First-principles data

Task: estimate the PBEsol result for the cadmium impurity atom on the (111) facet of nickel (Ni) (space group Fm$\bar{3}$m, #225) (fcc-site adsorption of atomic Cd on the terrace, line density 1 per 7.3 Å of step, non-reconstructed (332) vicinal face with close-packed B steps (triangular risers), 11.3 Å terrace width).
Answer: magnetic moment of Cd 0.0 μB

Task: estimate the PBEsol ΔSCF on r²SCAN+rVV10 geometries result for an N atom (in C4H15HfN4; bonded to 2 H and N; accepting an H bond from N) of the adsorbed product of the step N-Hf(NMe2)3* + N2H4 → N-Hf(NMe2)2(NHNH2)* + HNMe2 (earlier: Hf(NMe2)4 binds at N-H and loses NMe2 as HNMe2) on β-Si$_3$N$_4$ (0001) with surface densities of 6.0 nm⁻² for NH$_2$ and 6.0 nm⁻² for NH (surface concentration Γ = 0.67 nm⁻²) (remark: its lab check passed, but had no case like this; the product may have lower forms).
Answer: core-level N 1s binding energy (from the vacuum level of the adsorbate-free surface, calibrated to one measured line) 403.80 eV and core-level N 1s binding-energy shift (relative to the substrate's own line) 3.25 eV

Task: estimate the HSE06 result for Si adatom on free-standing monolayer 2H-MoTe$_2$ (remark: the same atoms are lower as another defect; not checked against measurements).
Answer: formation energy when neutral (from diamond-structure Si) 3.46 eV

Task: estimate the RPBE//rev-vdW-DF2 result for the loss of one F atom from adsorbed IrF$_6$ to the Ir(111) surface, leaving IrF$_5$* and F*, at a NH precoverage of 3.9 per nm² (simulation cell of 1.03 nm² in the surface plane) (remark: the layer has a lower arrangement that the search missed; the barrier may be far too high, as the path may not begin at the reactant's lowest pose; the search may have missed a lower arrangement of the layer).
Answer: activation barrier from the adsorbed reactant 0.73 eV, energy of the transition state relative to the gas-phase reactant -1.09 eV and energy of the transition state less that on the clean surface, both relative to the gas -0.35 eV

Task: estimate the rev-vdW-DF2 result for subsurface interstitial N under the Si-terminated MnP-type RhSi(011) surface (axes b < a < c, 1.3 N atoms/nm², most stable site 2.15 to 4.3 Å deep) (remark: this method missed its lab check on pure metals; a whole plane shifted sideways, so it may depend on the slab's size).
Answer: absorption energy (N taken from gaseous NH3 minus 3/2 H2, negative if exothermic) 2.87 eV and energy relative to N on the surface 1.39 eV

Task: estimate the r2SCAN result for rhodium in place of an titanium atom in amorphous Ti$_{42}$Si$_8$N$_{50}$ (site-averaged) (remark: not checked against measurements; a learned potential made the glass; some hops don't start from their lowest state; some hops differ from the host atom's; sites were chosen for an easy hop of the host's atom).
Answer: binding energy to a neighbouring Ti vacancy (positive if they attract) -0.15 eV

Task: estimate the rev-vdW-DF2 with HSE06 band edges result for a P-for-Sr substitution (P$_{\mathrm{Sr}}$) in cubic STO (space group Pm$\bar{3}$m, #221) (Δμ$_i$ = 0 for all elements, relative to the elemental phases) (remark: not checked against measurements).
Answer: formation energy with Fermi level in mid gap 2.76 eV and most stable charge with Fermi level in mid gap 3 e

Task: estimate the transition-state theory on r²SCAN+rVV10 result for tetrakis(ethylmethylamido)hafnium adsorbed on a full inhibitor layer of butylphosphonic acid (bound by BuPO3H2 → PC4H10O3* + ½ H2; 5.4 per nm²), less one molecule per cell, on bare copper(111) (1.48 nm² surface unit cell, gas-phase pressure of 10 Pa) (remark: not checked against measurements; the reference layer relaxed to a lower form; with estimated vibrations).
Answer: log10 of the equilibrium fractional coverage by the intact molecule, ignoring reactions (250 °C) -11.4